When barium hexafluoropalladate(IV) [R-3m] is calculated with DFT-r2SCAN, the density is 5.13 g/cc, the energy above the convex hull of competing phases is -194 meV per atom and the crystal binding energy relative to isolated atoms is 4.04 eV atom⁻¹.

We ran r²SCAN+U on Mn2HF3 [P-421m] and found that its density is 3.71 g/cc and its energy above the convex hull of competing phases is 33 meV per atom.

When Se2S14I2 [P-1] is calculated with r²SCAN+D4, the density is 2.63 g/cc and the energy above the convex hull of competing phases is 27 meV per atom.

We ran DFT-r2SCAN on Li2RbF3 [Pbcn] and found that its density is 3.31 g/cc, its energy above the convex hull of competing phases is 9 meV per atom and its crystal binding energy relative to isolated atoms is 4.15 eV atom⁻¹.

We ran DFT-PBE on RbOH·H2O [Cmc21] and found that its density is 2.70 g/cc, its energy above the convex hull of competing phases is -56 meV per atom and its crystal binding energy relative to isolated atoms is 3.53 eV atom⁻¹.

When TaCuRb2Se4 [Fddd] is calculated with DFT-r2SCAN, the density is 4.82 g/cc and the energy above the convex hull of competing phases is 8 meV per atom.

We ran r²SCAN+rVV10 on CsSnBr3 [I4/mcm] and found that its density is 4.29 g/cc, its energy above the convex hull of competing phases is 1 meV per atom and its crystal binding energy relative to isolated atoms is 3.09 eV atom⁻¹.

We ran DFT (LDA) on NiSnO4H2 [P21] and found that its density is 6.08 g/cc.

When NbHfB4 [P6/mmm] is calculated with DFT-r2SCAN, the density is 9.13 g/cc, the energy above the convex hull of competing phases is -2 meV per atom, the crystal binding energy relative to isolated atoms is 7.17 eV atom⁻¹ and the DOS at EF is 0.22 per eV per atom.

When Sc4Pu [Amm2] is calculated with DFT-PBE, the density is 5.66 g/cc, the energy above the convex hull of competing phases is 14 meV per atom, the crystal binding energy relative to isolated atoms is 3.95 eV atom⁻¹ and the DOS at EF is 1.59 per eV per atom.

We ran DFT-r2SCAN on Li3Ti4O9 [Amm2] and found that its density is 3.62 g/cc, its energy above the convex hull of competing phases is 66 meV per atom, its crystal binding energy relative to isolated atoms is 6.05 eV atom⁻¹ and its DOS at EF is 0.11 per eV per atom.

We ran DFT-r2SCAN on Mg3SiSe4Br2 [Pnma] and found that its density is 3.94 g/cc, its energy above the convex hull of competing phases is 9 meV per atom and its crystal binding energy relative to isolated atoms is 3.52 eV atom⁻¹.

When MgFeInS4 [Imma] is calculated with DFT-r2SCAN, the density is 3.70 g/cc, the energy above the convex hull of competing phases is 69 meV per atom and the crystal binding energy relative to isolated atoms is 3.83 eV atom⁻¹.

We ran r²SCAN+U on NiSr2PoO6 [I4/m] and found that its density is 6.79 g/cc and its energy above the convex hull of competing phases is 6 meV per atom.

We ran DFT-r2SCAN on LuHf3Rh2 [Fmm2] and found that its density is 12.61 g/cc, its energy above the convex hull of competing phases is 76 meV per atom, its crystal binding energy relative to isolated atoms is 6.30 eV atom⁻¹ and its DOS at EF is 1.08 per eV per atom.

When Mg7O8H2 [I4/mmm] is calculated with DFT-r2SCAN, the density is 3.31 g/cc, the energy above the convex hull of competing phases is 90 meV per atom and the crystal binding energy relative to isolated atoms is 4.87 eV atom⁻¹.